First-principles data

Task: estimate the r²SCAN+U result for double perovskite Sr2MnUO6.
Answer: formation energy -3.1 eV/atom

Q: What does r²SCAN+D4 give for LiNO3·3H2O in #63?
A: The formation energy is -1.1 eV/atom.
Measurements on it find a formation enthalpy of -1375 kJ/mol for LiNO3(H2O)3, or -1.018 eV/atom (298 K).

Q: What does r2SCAN meta-GGA give for LiRhBi in #216?
A: The formation energy is -0.2 eV/atom.

Q: What does r2SCAN meta-GGA give for Rb2PdP2 in #63?
A: The formation energy is -0.6 eV/atom.

Q: What does r²SCAN+rVV10 give for Y2Bi4Se9 in #12?
A: The formation energy is -1.0 eV/atom.

Q: What does DFT (PBE) give for EuPtAu in #62?
A: The formation energy is -0.8 eV/atom.

Task: estimate the r2SCAN meta-GGA result for SrMo2O7 in #67.
Answer: formation energy -2.4 eV/atom

Task: estimate the r2SCAN meta-GGA result for ZrSn(BO3)2 in #148.
Answer: formation energy -2.6 eV/atom